At the DD-PBE0 on HSE06 geometries level, a defect pair of carbon at the silicon position and a lithium interstitial defect in α-quartz SiO₂ (charge 0, spin 1/2, about C1 symmetry, nucleus: O with 1 C at 1.40 Å, 1 Si at 1.66 Å and 1 Li at 1.98 Å, 1.4 Å from the atom with the most spin) shows an isotropic hyperfine interaction with the oxygen-17 nucleus of -20.6 MHz, an anisotropic ¹⁷O hyperfine coupling constant b (A∥ = a + 2b) of -13.7 MHz, a ¹⁷O nuclear quadrupole coupling e²Qq/h of -9.20 MHz and a local spin population from Voronoi analysis of 0.067 electrons. At the r2SCAN on HSE06 geometries level, Co on La's site in hexagonal La2O3 [P-3m1] (charge +2, spin 3, about Cs symmetry, nucleus: O with 1 Co at 1.79 Å and 3 La at 2.60 to 2.77 Å, 1.79 Å from the atom with the most spin, mean of 2 alike) (remark: a lower, rearranged state exists; in a test radical the isotropic part was over 25% off the all-electron value) shows an isotropic hyperfine interaction with the oxygen-17 nucleus of -15.6 MHz and an anisotropic ¹⁷O hyperfine coupling constant b (A∥ = a + 2b) of 1.93 MHz. According to PBEsol on HSE06 geometries, N on O's site next to interstitial H in MgO [Fm-3m] (charge +1, spin 1/2, about Cs symmetry, nucleus: O with 6 Mg at 2.05 to 2.12 Å, 2.99 Å from the atom with the most spin, mean of 2 alike) has an isotropic hyperfine interaction with the oxygen-17 nucleus of 0.11 MHz, an anisotropic ¹⁷O hyperfine coupling constant b (A∥ = a + 2b) of -2.98 MHz, a ¹⁷O nuclear quadrupole coupling e²Qq/h of -0.23 MHz and a local spin population from Voronoi analysis of 0.017 electrons. According to PBEsol on HSE06 geometries, a defect pair of nitrogen at the oxygen position and nitrogen at the oxygen position in rutile SnO₂ (charge +1, spin 1/2, about C1 symmetry, nucleus: O with 3 Sn at 2.06 Å, 3.73 Å from the atom with the most spin) (remark: this charge is never the stable one) has an isotropic hyperfine interaction with the oxygen-17 nucleus of -9.19 MHz, an anisotropic ¹⁷O hyperfine coupling constant b (A∥ = a + 2b) of -4.21 MHz, a ¹⁷O nuclear quadrupole coupling e²Qq/h of 6.52 MHz and a local spin population from Voronoi analysis of 0.025 electrons. At the DD-PBE0 on HSE06 geometries level, In on Ga's site next to a vacancy of Ga in β-Ga2O3 [C2/m] (charge -1, spin 1, on the Ga site with 4 O at a mean 1.84 Å and the Ga site with 6 O at a mean 2.00 Å, about Cs symmetry, nucleus: O with 2 Ga at 1.97 to 1.98 Å, 7.45 Å from the atom with the most spin) shows an isotropic hyperfine interaction with the oxygen-17 nucleus of -24.7 MHz, an anisotropic ¹⁷O hyperfine coupling constant b (A∥ = a + 2b) of -67.9 MHz, a ¹⁷O nuclear quadrupole coupling e²Qq/h of -14.7 MHz and a local spin population from Voronoi analysis of 0.933 electrons. At the PBEsol on HSE06 geometries level, a defect pair of magnesium at the hafnium position and tungsten at the hafnium position in monoclinic HfO₂ (charge +1, spin 1/2, about C1 symmetry, nucleus: O with 1 Mg at 2.16 Å and 2 Hf at 2.17 to 2.24 Å, with the most spin) (remark: this charge is never the stable one) shows an isotropic hyperfine interaction with the oxygen-17 nucleus of -20.1 MHz, an anisotropic ¹⁷O hyperfine coupling constant b (A∥ = a + 2b) of -88.3 MHz, a ¹⁷O nuclear quadrupole coupling e²Qq/h of -9.73 MHz and a local spin population from Voronoi analysis of 0.611 electrons. According to PBEsol on HSE06 geometries, rhodium at the titanium position in tetragonal SrTiO₃ (charge 0, spin 1/2, about C1 symmetry, nucleus: O with 2 Ti at 1.88 to 2.03 Å and 2 Sr at 2.65 to 2.69 Å, 4.25 Å from the atom with the most spin) (remark: some of the distortion may be the host's own) has an isotropic hyperfine interaction with the oxygen-17 nucleus of -1.09 MHz, an anisotropic ¹⁷O hyperfine coupling constant b (A∥ = a + 2b) of -2.75 MHz, a ¹⁷O nuclear quadrupole coupling e²Qq/h of -0.59 MHz and a local spin population from Voronoi analysis of 0.017 electrons. At the HSE06 level, a defect pair of carbon at the oxygen position and a copper interstitial defect in sapphire (Al₂O₃) (charge 0, spin 1/2, about C1 symmetry, nucleus: O with 4 Al at 1.88 to 2.12 Å and 1 Cu at 2.06 Å, 2.06 Å from the atom with the most spin) shows an isotropic hyperfine interaction with the oxygen-17 nucleus of -35.1 MHz, an anisotropic ¹⁷O hyperfine coupling constant b (A∥ = a + 2b) of -8.07 MHz, a ¹⁷O nuclear quadrupole coupling e²Qq/h of 1.45 MHz, a quadrupole asymmetry parameter of 0.85, a local spin population from Voronoi analysis of 0.043 electrons and an atomic s spin population ρ_s (PAW sphere) of 0.004 electrons. According to PBEsol on HSE06 geometries, a defect pair of yttrium at the hafnium position and a hydrogen interstitial defect in HfSiO₄ [No. 141] (charge +1, spin 1/2, about C1 symmetry, nucleus: O with 1 Si at 1.68 Å, 1 Hf at 2.18 Å and 1 Y at 2.63 Å, with the most spin) has an isotropic hyperfine interaction with the oxygen-17 nucleus of -23.0 MHz, an anisotropic ¹⁷O hyperfine coupling constant b (A∥ = a + 2b) of -51.6 MHz, a ¹⁷O nuclear quadrupole coupling e²Qq/h of -4.35 MHz and a local spin population from Voronoi analysis of 0.339 electrons. At the HSE06 level, scandium at the zirconium position in monoclinic ZrO₂ (charge 0, spin 1/2, about C1 symmetry, nucleus: O with 3 Zr at 2.04 to 2.18 Å, 2.82 Å from the atom with the most spin) (remark: a lower, rearranged state exists) shows an isotropic hyperfine interaction with the oxygen-17 nucleus of -6.81 MHz, an anisotropic ¹⁷O hyperfine coupling constant b (A∥ = a + 2b) of -7.35 MHz, a ¹⁷O nuclear quadrupole coupling e²Qq/h of -1.11 MHz, a quadrupole asymmetry parameter of 0.52, a local spin population from Voronoi analysis of 0.041 electrons and an atomic s spin population ρ_s (PAW sphere) of 0.001 electrons. At the r2SCAN on HSE06 geometries level, a defect pair of yttrium at the germanium position and an oxygen vacancy in α-quartz GeO₂ (charge 0, spin 1/2, about C1 symmetry, nucleus: O with 2 Ge at 1.79 to 1.82 Å and 1 Y at 2.62 Å, part of the defect, 1.82 Å from the atom with the most spin) (remark: this charge is never the stable one; in a test radical the isotropic part was over 25% off the all-electron value) shows an isotropic hyperfine interaction with the oxygen-17 nucleus of -61.8 MHz and an anisotropic ¹⁷O hyperfine coupling constant b (A∥ = a + 2b) of -21.4 MHz. According to DD-PBE0 on HSE06 geometries, a defect pair of phosphorus at the silicon position and a zirconium vacancy in ZrSiO₄ [No. 141] (charge 0, spin 1/2, about C1 symmetry, nucleus: O with 1 Si at 1.63 Å and 2 Zr at 2.13 to 2.33 Å, 2.76 Å from the atom with the most spin) (remark: this charge is never the stable one) has an isotropic hyperfine interaction with the oxygen-17 nucleus of -6.22 MHz, an anisotropic ¹⁷O hyperfine coupling constant b (A∥ = a + 2b) of -5.44 MHz and a local spin population from Voronoi analysis of 0.028 electrons. At the r2SCAN on HSE06 geometries level, a defect pair of tantalum at the hafnium position and an oxygen vacancy in ordered Hf₀.₅Zr₀.₅O₂ [No. 7] (polar orthorhombic phase, Hf and Zr in alternate (001) planes, charge -2, spin 1/2, on the O site with 1 Hf and 2 Zr at a mean 2.11 Å, about C1 symmetry, nucleus: O with 2 Zr at 2.03 to 2.16 Å and 1 Hf at 2.09 Å, 3.61 Å from the atom with the most spin) (remark: in a test radical the isotropic part was over 25% off the all-electron value) shows an isotropic hyperfine interaction with the oxygen-17 nucleus of -7.70 MHz and an anisotropic ¹⁷O hyperfine coupling constant b (A∥ = a + 2b) of -2.41 MHz. At the r2SCAN on HSE06 geometries level, tungsten at the gallium position in InGaZnO₄ [No. 10] (Ga and Zn ordered in rows, charge +1, spin 1, about Cs symmetry, nucleus: O with 1 Ga at 1.92 Å, 1 W at 1.93 Å and 1 Zn at 2.04 Å, 1.93 Å from the atom with the most spin, mean of 2 alike) (remark: in a test radical the isotropic part was over 25% off the all-electron value) shows an isotropic hyperfine interaction with the oxygen-17 nucleus of -7.02 MHz and an anisotropic ¹⁷O hyperfine coupling constant b (A∥ = a + 2b) of -5.41 MHz. According to PBEsol on HSE06 geometries, a defect pair of aluminum at the titanium position and a hydrogen interstitial defect in anatase TiO₂ [No. 141] (charge +1, spin 1/2, about Cs symmetry, nucleus: O with 3 Ti at 1.92 to 1.99 Å, 2.73 Å from the atom with the most spin, mean of 2 alike) (remark: a lower, rearranged state exists) has an isotropic hyperfine interaction with the oxygen-17 nucleus of -6.40 MHz, an anisotropic ¹⁷O hyperfine coupling constant b (A∥ = a + 2b) of -9.14 MHz, a ¹⁷O nuclear quadrupole coupling e²Qq/h of -1.00 MHz and a local spin population from Voronoi analysis of 0.058 electrons.